{"formula": "1T-SnSe2", "sg": "P-3m1", "case": "Pb substituting for Sn, 1 in 9", "xc": "r²SCAN+rVV10", "lattice constant a [Å]": 3.847, "lattice constant c [Å]": 6.178, "mean distance from the doped site to its 6 nearest neighbours [Å]": 2.801, "change in volume per atom [%]": 0.475}
{"formula": "MgInAsSe", "sg": "R3m", "xc": "HSE", "lattice constant a [Å]": 4.271, "lattice constant c [Å]": 20.98, "density [g/cm³]": 4.404, "mean distance to the nearest neighbour [Å]": 2.608, "mean distance from Mg to its 4 nearest neighbours [Å]": 2.607}
{"formula": "intermetallic CaMg₆In₄", "sg": "P-6m2", "case": "In-site Cd (Cd_In) (6-fold site), substituted fraction x = 1/12", "xc": "GGA-PBEsol", "lattice constant a [Å]": 8.271, "lattice constant c [Å]": 4.557, "mean distance from the doped site to its 6 nearest neighbours [Å]": 2.920, "change in volume per atom [%]": -0.437}
{"formula": "Pd2In3", "sg": "P-3m1", "xc": "r²SCAN", "lattice constant a [Å]": 4.548, "lattice constant c [Å]": 5.574, "observed": "a = 4.53, c = 5.5 Å (D5_13 type)"}
{"formula": "Ta₂PTe₇I₂", "sg": "P1", "case": "long dopant–dopant distance", "xc": "r²SCAN+D3(BJ)", "lattice constant a [Å]": 9.156, "lattice constant b [Å]": 9.138, "lattice constant c [Å]": 9.656, "shortest distance between the two P atoms [Å]": 3.985}
{"formula": "ordered AlP₀.₇₅As₀.₂₅", "sg": "P3m1", "case": "As-site Sb (Sb_As), substituted fraction x = 1/4", "xc": "r²SCAN", "lattice constant a [Å]": 3.919, "lattice constant c [Å]": 12.88, "mean distance from the doped site to its 4 nearest neighbours [Å]": 2.567, "change in volume per atom [%]": 1.702}
{"formula": "intermetallic VAu₈", "sg": "I4/mmm", "xc": "r²SCAN", "remark": "not the ground state", "lattice constant a [Å]": 8.832, "lattice constant c [Å]": 4.002, "density [g/cm³]": 17.30, "mean distance to the nearest neighbour [Å]": 2.859, "shortest distance between two atoms [Å]": 2.849}
{"formula": "SrBeSbH", "sg": "P3m1", "xc": "HSE", "lattice constant a [Å]": 4.223, "lattice constant c [Å]": 4.921, "density [g/cm³]": 4.795, "mean distance to the nearest neighbour [Å]": 1.980, "shortest distance between two atoms [Å]": 1.458}
{"formula": "CaLaPTe", "sg": "R3m", "xc": "HSE", "lattice constant a [Å]": 4.373, "lattice constant c [Å]": 21.70, "density [g/cm³]": 4.680, "mean distance to the nearest neighbour [Å]": 3.022, "shortest distance between two atoms [Å]": 2.936}
{"formula": "potassium uranium oxide K₂UO₄", "sg": "I4/mmm", "case": "U-site vanadium, 11.1% V-doped", "xc": "GGA-PBEsol", "lattice constant a [Å]": 4.334, "lattice constant c [Å]": 13.04, "mean distance from the doped site to its 6 nearest neighbours [Å]": 2.084, "change in volume per atom [%]": -0.273}
{"formula": "Chevrel-phase Mo₃S₄", "case": "Mo-site Nb (Nb_Mo), substituted fraction x = 1/12", "xc": "r²SCAN", "lattice constant a [Å]": 9.323, "lattice constant c [Å]": 10.95, "mean distance from the doped site to its 10 nearest neighbours [Å]": 2.711, "change in volume per atom [%]": 1.612}
{"formula": "Ba2Pd6BAs", "sg": "R-3m", "case": "C substituting for B, 1 in 4", "xc": "r²SCAN", "lattice constant a [Å]": 6.012, "lattice constant c [Å]": 18.65, "mean distance from the doped site to its 6 nearest neighbours [Å]": 2.080, "change in volume per atom [%]": -0.392}
{"formula": "niobium molybdenum tin sulfide NbMoSn₂S₈", "sg": "Pmm2", "case": "Sn-site Ti (Ti_Sn) (site 2 of 2), substituted fraction x = 1/4", "xc": "r²SCAN+rVV10", "lattice constant a [Å]": 3.390, "lattice constant b [Å]": 12.16, "lattice constant c [Å]": 6.018, "mean distance from the doped site to its 6 nearest neighbours [Å]": 2.498, "change in volume per atom [%]": -2.736}
{"formula": "intermetallic ZrAu₆Ag", "sg": "C2/m", "xc": "r²SCAN", "lattice constant a [Å]": 9.197, "lattice constant b [Å]": 4.167, "lattice constant c [Å]": 8.443}
{"formula": "intermetallic MnAu₂", "sg": "Pnma", "xc": "r²SCAN", "lattice constant a [Å]": 5.742, "lattice constant b [Å]": 4.088, "lattice constant c [Å]": 8.626}
{"formula": "Rb2K2RhO4", "sg": "C2/m", "case": "Fe substituting for Rh, 1 in 4", "xc": "r²SCAN", "lattice constant a [Å]": 9.252, "lattice constant b [Å]": 6.368, "lattice constant c [Å]": 6.489, "mean distance from the doped site to its 4 nearest neighbours [Å]": 1.795, "change in volume per atom [%]": 1.903}
{"formula": "SnPtS₃Te", "sg": "Cm", "case": "Te-site Bi (Bi_Te) (site 1 of 2), substituted fraction x = 1/4", "xc": "r²SCAN+D3(BJ)", "lattice constant a [Å]": 25.29, "lattice constant b [Å]": 3.612, "lattice constant c [Å]": 6.447, "mean distance from the doped site to its 3 nearest neighbours [Å]": 2.770, "change in volume per atom [%]": 0.068}
{"formula": "aluminum niobium oxide AlNbO₄", "sg": "C2/c", "xc": "HSE", "lattice constant a [Å]": 6.269, "lattice constant b [Å]": 10.10, "lattice constant c [Å]": 4.685, "density [g/cm³]": 5.437, "mean distance to the nearest neighbour [Å]": 1.842, "β of the conventional cell [°]": 130.8}
{"formula": "InAl2NP2", "sg": "Imm2", "case": "Sn substituting for In, 1 in 5", "xc": "r²SCAN", "lattice constant a [Å]": 3.806, "lattice constant b [Å]": 11.04, "lattice constant c [Å]": 5.258, "mean distance from the doped site to its 4 nearest neighbours [Å]": 2.455, "change in volume per atom [%]": 0.664}
{"formula": "inverse spinel NiGa₂O₄", "sg": "Imma", "case": "O-site F (F_O) (next to 3 Ga and 1 Ni), substituted fraction x = 1/16", "xc": "r²SCAN", "remark": "not the ground state", "lattice constant a [Å]": 5.843, "lattice constant b [Å]": 5.954, "lattice constant c [Å]": 8.294, "mean distance from the doped site to its 4 nearest neighbours [Å]": 2.179, "change in volume per atom [%]": 2.446}
{"formula": "intermetallic Cs₃RbK₂Bi₂", "sg": "P3m1", "xc": "GGA-PBEsol", "lattice constant a [Å]": 6.263, "lattice constant c [Å]": 11.84}
{"formula": "double perovskite NaLa₂RuO₆", "case": "Na-site Mg (Mg_Na), substituted fraction x = 1/4", "xc": "r²SCAN", "remark": "not the ground state", "lattice constant a [Å]": 5.601, "lattice constant b [Å]": 5.834, "lattice constant c [Å]": 9.750, "mean distance from the doped site to its 6 nearest neighbours [Å]": 2.122, "change in volume per atom [%]": -2.209}
{"formula": "Pd3AuCu", "sg": "C2/c", "xc": "r²SCAN", "lattice constant a [Å]": 4.806, "lattice constant b [Å]": 13.76, "lattice constant c [Å]": 4.811, "density [g/cm³]": 12.94, "mean distance to the nearest neighbour [Å]": 2.727, "β of the conventional cell [°]": 110.6}
{"formula": "intermetallic La₃Ag₅Zn₆", "sg": "C2/m", "xc": "r²SCAN", "lattice constant a [Å]": 14.21, "lattice constant b [Å]": 9.463, "lattice constant c [Å]": 4.505}